DFT results

compound	case	method	remark	Arrhenius activation energy of the reaction from the adsorbed state (250 °C) [eV]	log10 of the rate constant of the reaction from the adsorbed state in s⁻¹ (250 °C)	log10 of the reverse rate constant in s⁻¹ (250 °C)	log10 of the reaction probability per collision (250 °C)
methylated amorphous SiO2 with 2.8 × 10¹⁴ Si-CH3/cm² and 1.4 × 10¹⁴ OH/cm² (SiOCH model)	reaction O-H* + Mo(NtBu)2(NMe2)2 → O-Mo(NtBu)2(NMe2)* + HNMe2 (Mo(NtBu)2(NMe2)2 = bis(tert-butylimido)bis(dimethylamido)molybdenum), in-plane cell area 1.45 nm², pressure of the gas 10 Pa	transition-state theory on ωB97M-V//r2SCAN+rVV10	r2SCAN+rVV10 missed its lab check on sticking probabilities; one patch of a glass that a learned potential made; the slab may have a lower form	0.21	10.4	5.0	-0.3